Simulation summary

When Y5In (P4/mmm) is calculated with SevenNet-0 (machine-learned potential), the highest zone-centre vibration of the computed cell is 116.3 cm⁻¹.